First-principles data

- free-standing (111) slab of polar orthorhombic (Pca21) ZrO2 with 8 cation layers, P ∥ c, 4 × (O → 2 F) per face, 46 Å² cell: LDA on r²SCAN+rVV10 geometries (remark: not checked against measurements) energy of the crystal that it was cut from relative to the bulk monoclinic (P21/c) phase 40.1 meV per cation, vacuum level at the polarization's positive face minus that at its negative face -1.74 eV
- free-standing (101) slab of polar orthorhombic (Pca21) HfO2 with 8 cation layers, polar direction c, O → 2 Cl exchanges at a density of 1 per 36 Å² per surface, face signs follow the as-cut polarization: r²SCAN+rVV10 (remark: not checked against measurements) energy of the crystal that it was cut from relative to the bulk monoclinic (P21/c) phase 44.8 meV per cation